First-principles data

Compound & Space group & Method & Remark & Mean distance d$_{avg}$ of the 8 nearest atoms from the Au site [Å] \\
\hline
CoAuSi2As2 & R3m & GGA-PBEsol & doubtful & 2.670 \\